Computed values

| crystal | functional | result |
|---|---|---|
| oxygen on Mo(110) at +6% strain | BEEF-vdW (VASP, free layers: 2, k points: 12, layers: 4) | O adsorption energy at 1/4 ML -4.11 eV; upright O vibration at 1/4 ML 407 cm⁻¹ |
| grain boundary on the (20-21) plane in Ru | r2SCAN meta-GGA | boundary energy 1.01 J/m²; excess volume 0.103 Å; specific resistance 0.479 fΩ m² |
| (21-30) grain boundary in ruthenium with sulfur occupying interstitial position 1 | r²SCAN (CP2K, on a learned potential's structure, mesh ang: 28, transmission mesh ang: 130) | specific resistance 0.877 fΩ m² |
| Si migration along O-Si⁴⁺-O at a rough Si(001)/SiO2 interface (around site 8, Si-O-Si angles 128° and 133°) | HSE06 (VASP, on a learned potential's structure, mesh: 2) | formation energy relative to the atom in crystalline Si 5.05 eV |
| As_Si defect coordinated to 2 Pt and 2 Si at site 1 in plane 1 of Si/a-Pt0.50Si0.50 junction sample 2 | r2SCAN meta-GGA | volume added by the dopant 5.24 Å³; energy left once the dopant is taken out 0.0019 eV; volume change left once the dopant is taken out, in size 0.24 Å³ |
| a-Ti0.50Si0.50/Si (contact sample 17, dopant: P_Si, plane 5, site 1, NN: 4 Si) | a tunnelling model on HSE06 + spin-orbit coupling | log10 of the contact resistivity in Ω cm² -9.52 |
| B diffusion hop via Si⁰–Si³⁺–O at the SiO2/Si(001) interface (q = +1, model A, entry 5, d(Si–Si) = 2.33 Å, ∠Si–O–Si = 131°) | r²SCAN (CP2K, relaxed, arrangements: 3) | energy change in the hop 0.230 eV |
| P_Ge on the film side of the a-Ti0.33(Si,Ge)0.67/Si0.5Ge0.5 interface (site 5, coordinated by 3 Ti and 2 Si, sample 3) | HSE06 + spin-orbit coupling | segregation energy from the bulk -1.45 eV; shift of the electron barrier 0.06 eV |
| oxygen adlayer formed by exposing Co(0001) to 100 langmuirs of O2 at 250 K | r²SCAN (VASP) | adsorption energy of the last O atoms -2.35 eV; mean O adsorption energy -2.59 eV |
| oxygen on +3%-strained Mo_ML/Pt(111) | r²SCAN (VASP, free layers: 3, layers: 6) | O adsorption energy at 1/4 ML -4.65 eV; upright O vibration at 1/4 ML 495 cm⁻¹ |
| C migration along O–Hf–NH (Hf substituting for Si⁴⁺ and NH for O) at the Si(110)/SiO2 interface (model A, site 5, Si–O–Si angles 128° and 134°) | PET-MAD (a learned potential) | energy change in the hop -2.37 eV |
| a Σ19(331) grain boundary in Rh with S in hole 1 | HSE06 (our DFT code, on a learned potential's structure, mesh ang: 20) | segregation energy per defect -1.51 eV; boundary energy -0.12 J/m² |
| oxygen on -4%-strained Co_ML/Rh(111) | r²SCAN (our DFT code, free layers: 2, k points: 16, layers: 4) | O adsorption energy at 1/4 ML -2.93 eV |
| F hopping along Si⁰-Si²⁺-O at a Si(111)/SiO2 interface, model B (entry 45: Si-Si 2.32 Å, Si-O-Si 139°) with charge -1 | HSE06 (VASP, on relaxed structures, arrangements: 3) | energy change in the hop -1.62 eV |
| pathway for SiHCl insertion into the H3Si-NH2 bond | ωB97M-V (PySCF, def2-TZVPD, basis: def2-QZVPPD) | reaction energy -192.29 kJ/mol |
| O* on the Re(0001)-supported Mo monolayer | the mean of r²SCAN and BEEF-vdW | O adsorption energy at 1/4 ML -4.36 eV; O adsorption energy from 1/4 to 1/2 ML -4.22 eV; O adsorption energy from 1/2 to 1 ML -3.42 eV; change in work function at 1/4 ML 0.00 eV; upright O vibration at 1/4 ML 516 cm⁻¹; energy of swapping the top two layers under oxygen 0.48 eV/atom |